According to DFT (PBEsol), TiVMn2B2 (Fmm2) (+1.5% shear strain between [010] and [100]) has a mean nearest-neighbour (NN) spacing of 2.185 Å, a distance from vanadium to the closest atom in its first coordination shell of 2.221 Å and a maximum first-shell bond length around vanadium of 2.812 Å.